When the (001) facet of ytterbium iron germanide (YbFe4Ge2) [P4_2/mnm] (9.4 Å thick film) is calculated with PET-OMat-S (machine-learned potential), the surface energy per unit area is 1.85 J/m2.

When a neutral Al-on-Rh antisite defect in Al3 Hf2 Ni1 Rh2 Ti1 [Amm2] (27-atom simulation cell) is calculated with r2SCAN meta-GGA, the density of states within about 0.4 eV of the Fermi energy is 0.397 states/eV per atom.